DFT-LDA predicts that Mn2SnMoO7 [Cm] (+2% biaxial strain in the (001) plane) has a magnetization M of 0.91 Bohr magnetons per atom.
PBE+D3(BJ) predicts that hexagonal MoVS4 [P-6m2, no. 187] (uniaxially strained by +2% along [1-100]) has a magnetization M of 0.13 Bohr magnetons per atom.
PBEsol0 predicts that trigonal Cd4Mn2S3Se3 [P3m1, no. 156] has a magnetization M of 0.83 Bohr magnetons per atom.
DFT-LDA gives rhombohedral InCrO3 [R3c, no. 161] (-2% biaxial strain parallel to (11-20)) a magnetization M of 0.60 Bohr magnetons per atom.
r2SCAN meta-GGA gives monoclinic Na7Mn5O12 [C2, no. 5] a magnetization M of 0.75 Bohr magnetons per atom.
PBE+U gives NaPdVF6 [P31c] a magnetization M of 0.00 Bohr magnetons per atom.
DFT (PBE) gives W2MnC2 [P4/mbm] a magnetization M of 0.35 Bohr magnetons per atom.
DFT (PBEsol) gives monoclinic Na4RuIrO6 [C2, no. 5] (under 6 GPa) a magnetization M of 0.25 Bohr magnetons per atom.
RPBE predicts that rhombohedral NaRuO2 [R-3m, no. 166] (uniaxially strained by -1.5% along [0001]) has a magnetization M of 0.25 Bohr magnetons per atom.
r2SCAN meta-GGA gives B1 FeO (rock-salt (B1) input geometry) a magnetization M of 2.00 Bohr magnetons per atom.
HSE06 hybrid DFT gives tetragonal EuSrO2 [P4/mmm, no. 123] a magnetization M of 1.75 Bohr magnetons per atom.
DFT-LDA gives cubic SmLaCrGa6 [F-43m, no. 216] a magnetization M of 0.83 Bohr magnetons per atom.
r2SCAN meta-GGA predicts that orthorhombic MgFeCr4O8 [Imm2, no. 44] has a magnetization M of 0.29 Bohr magnetons per atom.
DFT-LDA predicts that TiFeTe4 [P2/m] has a magnetization M of 0.00 Bohr magnetons per atom.
DFT (PBE) gives tetragonal Ba2RuSnO6 [P4/mmm, no. 123] a magnetization M of 0.19 Bohr magnetons per atom.
DFT-LDA gives trigonal FeNi2O3 [P-3m1, no. 164] a magnetization M of 1.11 Bohr magnetons per atom.